ordered Ge0.25Si0.75 in P-4m2, boron-on-silicon substitution, ordered alloy, 1c site coordinated by 4 Si (mean distance 2.36 Å), elemental reservoirs by rev-vdW-DF2 with HSE06 band edges (remark: not checked against measurements) -> formation energy with Fermi level in mid gap 0.42 eV, most stable charge with Fermi level in mid gap -1 e
gas-phase ion-pair formation e⁻ + GeH2Me → GeH2⁺ (as loosely held pieces) + CH3⁻ + e⁻ by ωB97M-V//ωB97X-D3(BJ) (remark: not checked against measurements) -> thermochemical threshold energy at 0 K 10.78 eV
the gas-phase reaction Ru(tmm)(CO)2 + C6H5OH → RuH(OC6H5)(tmm)(CO)2, second reactant: a molecular model of a phenolic hydroxyl; surface modeled: an oxidised carbon mask, or a resist; tmm: trimethylenemethane by r2SCAN-D4//ωB97X-D3(BJ) (remark: not checked against measurements; the saddle lies below the product; a lower saddle may exist) -> activation enthalpy at 298 K (from separated reactants, singlet path) 58.4 kJ/mol
monoclinic O2Zr, tin-on-zirconium substitution, charge q = 0, n_def = 1×10²⁰ cm⁻³ by PBEsol (partly with r2SCAN force constants) + T-matrix and Boltzmann transport (remark: the same calculation in r2SCAN missed its lab check; the host's anharmonic force constants fit less well than usual) -> mean phonon-defect scattering rate (1.5 THz) 0.98 ns⁻¹, mean phonon-defect scattering rate (2 THz) 3.6 ns⁻¹, mean phonon-defect scattering rate (3 THz) 34 ns⁻¹, mean phonon-defect scattering rate (4 THz) 31 ns⁻¹, mean phonon-defect scattering rate (6 THz) 21 ns⁻¹, mean phonon-defect scattering rate (8 THz) 41 ns⁻¹
amorphous In-Ga-Zn oxide (In:Ga:Zn = 2:3:1), Zn atom (bonded to 4 O at 1.91 to 2.07 Å), defect-free, quenched sample 1 by r²SCAN (remark: such values missed their lab check; a learned potential made the glass) -> quadrupole coupling C_Q of ⁶⁷Zn -26.3 MHz, field-gradient asymmetry η 0.21
H in place of O in the a-SiO2 stack between Ru(0001) electrodes, with an added 1.1 O/nm², 1.3 Å from the outermost electrode layer at interface 1, site with 1 Ru + 1 Si nearest neighbours, areal density 10.5×10¹³ cm⁻² by r²SCAN (remark: one site in one model; the defect moves or rebonds away from this site; not checked against measurements) -> formation energy at the electrode's Fermi level (against H2 molecules and O2 molecules) 2.96 eV
solid Cd(Me)2, molecular solid crystallizing in P21/c, primitive cell containing 4 formula units by r2SCAN+rVV10//rev-vdW-DF2 (remark: the same calculation in rev-vdW-DF2 missed its lab check on differences between like compounds) -> static sublimation energy (no vibrations) 64.9 kJ/mol, sublimation enthalpy at 298 K 60.0 kJ/mol
single-silanol-terminated (101) surface of α-cristobalite SiO2 with a hydroxyl density of 4.9 nm⁻², etch step (*O)TiF3 + HF(g) + H2O(g) → *OH + H2O(g) + TiF4(g) (HF breaking the last Ti-O back bond, with H2O as the proton's relay; once the site has reacted with 2 HF; Ti in place of the reacting Si atom; the site also has a dative bond to *OH), 1.63 nm² surface cell by HSE06-D3(BJ)//r2SCAN+rVV10 with a ωB97M-V cluster correction (remark: not checked against measurements) -> co-adsorption energy of both molecules before reaction (negative if bound) -1.13 eV, reaction energy (from the separated reactants to the separated products) 0.45 eV, reaction energy (from the separated reactants to the adsorbed products, before desorption) -1.36 eV, desorption energy of both gaseous products 1.81 eV
three-step Ti(C6H6)2/Al(N(CH3)2)3/H2 thermal ALD process for Al3Ti on Al-terminated Al3Ti(110), doses: 10 Pa for 2 s then 100 Pa for 10 s then 100 Pa for 10 s, with 5 s purges by a mean-field microkinetic model on r2SCAN+rVV10//rev-vdW-DF2 (worse than guessing on published processes) (remark: this model missed its lab check; the model has no sink for the precursor's carbon, so any that stays limits growth; saturation is unsure, as dense layers rebuild the surface; no growth of Al3Ti, with solid AlN favoured; that may be false, as this functional puts deposition too far uphill; not yet steady; the lack of growth may be false, as a ligand can't leave in the model) -> net Al growth per cycle (200 °C) 0.051 atoms/nm², net Ti growth per cycle (200 °C) 0.00 atoms/nm²
rutile-type TiO2 with 1 Al on the Ti sublattice and 1 F on the O sublattice per 8-formula-unit cell, coherent epitaxial (101) film on SnO2, most stable of the arrangements tested, P1 structure by DD-PBE0 on r2SCAN+rVV10 geometries (remark: not checked against measurements; for one orientation of the dopants) -> calculated band gap 3.73 eV
amorphous MoO3, OH coverage 4.1 nm⁻² (native MoOx model), reaction O-H* + Ru(dmbd)(CO)3 → O-Ru(CO)3(dmbd·H)* (Ru(dmbd)(CO)3 = tricarbonyl(2,3-dimethylbutadiene)ruthenium), 1.46 nm² surface unit cell, gas-phase pressure of 10 Pa by transition-state theory on rev-vdW-DF2//r2SCAN+rVV10 (remark: this method missed its lab check on sticking probabilities; a lower path may exist; a structure isn't fully relaxed; an electron probably moves on adsorption; one patch of a glass that a learned potential made; the path was followed in a higher electronic state; the product can fall back, so it assumes a further step that takes 1 s) -> log10 of the net rate per site in s⁻¹, ignoring competing reactions (150 °C) -4.9, log10 of the net rate per site in s⁻¹, ignoring competing reactions (250 °C) -6.8, log10 of the net rate per site in s⁻¹, ignoring competing reactions (350 °C) -8.1, log10 of the net rate per site in s⁻¹, ignoring competing reactions (450 °C) -9.0
silicon (100)-(2×1) surface passivated with one OH and one H per dimer, OH groups in a line on one side of the dimer row, reaction O-H* + SiMe3(NMe2) → O-SiMe3* + HNMe2 (first ligand exchange), 1.18 nm² surface cell by r2SCAN+rVV10 -> zero-point correction to the activation barrier (from the adsorbed state) 0.04 eV, zero-point correction to the transition-state energy (relative to the separated reactants) 0.05 eV, zero-point correction to the adsorption energy before reaction 0.00 eV, zero-point correction to the reaction energy (from the separated reactants to the separated products) 0.06 eV
a-HfO2 slab with 6.7 surface OH per nm², reaction O-H* + Hf(OtBu)4 → O-Hf(OtBu)3* + tBuOH (Hf(OtBu)4 = tetrakis(tert-butoxo)hafnium) at a full inhibitor layer of butylphosphonic acid (bound by BuPO3H2 + OH* → PC4H10O3* + H2O; 3.3 per nm²), less one molecule per cell,, 1.19 nm² supercell by optB88-vdW//r2SCAN+rVV10 (remark: not checked against measurements; a surface atom is drawn up, over an unknown barrier; an unconfirmed saddle; one patch of a glass that a learned potential made) -> transition-state energy (relative to the separated reactants) -0.76 eV, shift of the transition-state energy by the inhibitor (inhibited less uninhibited surface, each at its best site) 1.29 eV
Ru(0001) (clean surface), C atom (in CO; bonded to O, and to Ru of the surface) of reacted COS (split into CO (on Ru) and S (on Ru)), at a coverage of 0.99/nm² by RPBE ΔSCF on r2SCAN+rVV10 geometries (remark: not checked against measurements; other products may be lower) -> core-level C 1s binding-energy shift (relative to C bonded to O and S in gaseous COS, after adding the adsorbate-free surface's work function) -4.72 eV
In-Ga-O in the amorphous phase (In:Ga at. ratio 1:1), nearest metal to an H on metal at an O vacancy holding two H (charge +2) by r2SCAN ΔSCF (remark: not checked against measurements; a learned potential made the glass; some sites aren't minima in HSE06) -> scatter (1σ) of the core-level Ga 2p binding-energy shift (over 4 sites where that is Ga) 0.30 eV
NZr in Fm-3m, free-standing (111) slab, 0.4 nm thick,, 3-layer slab, Zr-terminated on both sides by PBEsol on rescaled r2SCAN geometries (remark: this method missed its lab check on elements' work functions) -> work function 4.45 eV
a-Si3N4 with 4.3 NH2/nm² and 4.3 NH/nm², tetrakis(dimethylamido)hafnium adsorbed on a full inhibitor layer of acetic acid (bound by AcOH + NH2* → C2H3O2* + NH3; 4.3 per nm²), 1.16 nm² supercell by rev-vdW-DF2//r2SCAN+rVV10 (remark: not checked against measurements; one patch of a glass that a learned potential made; the slab has a lower form) -> molecular adsorption energy (negative if bound) -0.70 eV
H3PO4-mediated Ga–As bond scission in the GaAs model cluster Ga(OH)2(H2O)-AsH2 in water, 6 additional explicit waters, etchant concentration 1 mol/L, via initial coordination of the entering group to the metal by r2SCAN-D4/SMD//B3LYP-D4 (remark: this method missed its lab check; a structure keeps a stray imaginary mode; includes the metal's uptake of water; the metal may hold too few waters) -> Gibbs energy of the product complex relative to the separated reactants (25 °C) -31.0 kJ/mol
rock-salt TaC(001) / bcc W(110) junction, bottom-up sequence, lattice matching 5:7 (surface cells), largest strain 0.3%, in-plane rotation of close-packed rows 9° per successive crystal by r²SCAN (remark: an idealized interface) -> net Bader charge per area of the lower TaC -2.1 e/nm², net Bader charge per area of the upper W 2.1 e/nm²
CdTe in F-43m, Cd-site Na at the (111) ISF, q = -1 by r²SCAN (remark: not checked against measurements) -> segregation energy (on the site nearest the fault plane, negative if bound, from the side of the polar fault on which the guest's energy is lower) -0.008 eV, segregation energy (on the lowest site near the fault, negative if bound, from the side of the polar fault on which the guest's energy is lower) -0.011 eV
gas-phase reaction Mo(NtBu)2(OtBu)2 → Mo(NtBu)2(OtBu) + OtBu by PBE0-D3(BJ) (remark: not checked against measurements) -> bond dissociation enthalpy at 298 K 385.9 kJ/mol, reaction entropy at 298 K and 1 bar 232 J/(mol K)
gaseous NiI(NH2), name: amidoiodonickel by ωB97M-V//ωB97X-D3(BJ) (remark: not checked against measurements; probably a little low, as the bonds to iodine come out too short) -> vertical electron affinity 2.16 eV, anion vertical detachment energy 2.24 eV
cubic diamond (C), single vacancy, M_tot = 3 μ_B at q = -1, M_tot = 2 μ_B at q = -2 by DD-r2SCAN -> mass-weighted displacement ΔQ between the charge states (-1/-2) 0.36 amu^½ Å, largest displacement of an atom between the charge states (-1/-2) 0.03 Å
cyclo[C(CC)CHCHCHCHCH]* + O* → cyclo[C(CC)CCHCHCHCH]* + OH* on Mo(111) by r2SCAN+rVV10//rev-vdW-DF2 (remark: the same calculation in rev-vdW-DF2 missed its lab check) -> activation barrier from the separately adsorbed reactants 1.29 eV
B-doped layered hexagonal Al0.67Sc0.33N (16.7% of cation sites, layers held flat), pinned to the wurtzite polymorph's (0001) surface mesh, biaxial in-plane strain of +1%, cation disorder from a single Al24Sc16B8N48 SQS by LDA (remark: the same calculation in HSE06 missed its lab check) -> calculated band gap (counting any defect levels) 1.42 eV
H interstitial in amorphous In2O3, sample average, EF set to the CBM, μ = ½E(H2) by r²SCAN (remark: a learned potential made the glass; not checked against measurements) -> formation energy at the most stable site (charge +1) -1.84 eV, formation energy at the most stable site (charge -1, counting only the hydride at -1) 1.20 eV
the aqueous equilibrium [WO3(OH)]⁻ + H3PO4 + H2O ⇌ [WO2(HPO4)(OH)(H2O)2]⁻, ligand, in any protonation state: phosphate by r2SCAN-D4/SMD//B3LYP-D4 with 12 explicit outer waters (remark: not checked against measurements, and ωB97M-V/SMD's mean absolute error on binding constants is 1.8 log units) -> log10 of the equilibrium constant at 25 °C 4.7
the aqueous equilibrium [Co(H2O)6]²⁺ + C2H6O2 ⇌ [Co(C2H6O2)(H2O)4]²⁺ + 2 H2O, ligand, in any protonation state: ethylene glycol by PBE0-D3(BJ)/SMD//B3LYP-D4 with no outer waters (remark: the same calculation in ωB97M-V/SMD missed its lab check; the method's mean absolute error on like measurements is 8.8 log units) -> log10 of the binding constant at 25 °C 0.4
HF2⁻-induced Si–Si bond breaking in water at a SiF-Si vertex of the H-passivated Si10 cage mimicking Si(111), 3 additional explicit H₂O, etchant at 1 mol L⁻¹, associative reaction path by ωB97M-V/SMD//B3LYP-D4 (remark: this method missed its lab check; no saddle was found, so a constrained structure stands in for it) -> electronic energy of the second transition state relative to the separated reactants (Si-Si breaks) 18.9 kJ/mol
InGaZnO4 quenched into the amorphous state at 3 K ps⁻¹, Ga atom (bonded to 4 O; 3.10 Å from the defect) at an O vacancy (charge +2; the missing O was bonded to 1 In, 1 Ga and 2 Zn; nearest metals Zn at 2.1 Å, Zn at 2.3 Å, In at 2.5 Å, Zn at 3.0 Å and Ga at 3.1 Å) by LAK on r2SCAN geometries (remark: such values missed their lab check; a learned potential made the glass; includes a lasting rearrangement of the glass) -> quadrupole coupling C_Q of ⁷¹Ga -21.4 MHz
CNb in Fm-3m, ruthenium-on-niobium substitution, chemical potentials bounded by the elemental phases or spontaneous vacancy formation, competing compounds not considered by r²SCAN (remark: not checked against measurements) -> solution energy (Nb-rich, Ru from bulk Ru) 1.88 eV, solution energy (C-rich, Ru from bulk Ru) 1.82 eV
isolated neutral Zn–Os diatomic system, lowest-energy state found, classical scattering from the repulsive branch, Os incident on Zn at rest, as a function of laboratory energy by scalar-relativistic r2SCAN (remark: not checked against measurements) -> nuclear stopping cross section (at 391 eV) 655 eV Å², nuclear stopping cross section (at 1173 eV) 1260 eV Å², nuclear stopping cross section (at 3910 eV) 2420 eV Å², nuclear stopping cross section (at 11729 eV) 4120 eV Å²